Calculated properties

rVV10 gives rhombohedral MgHg3STe3 (space group R3m, #160) (remark: doubtful: it includes the strain energy of another functional's geometry) a heat of formation of -0.25 eV per atom.

SevenNet-l3i5 (machine-learned potential) predicts that rhombohedral V3Nb2 (space group R-3m, #166) has a heat of formation of 0.04 eV per atom.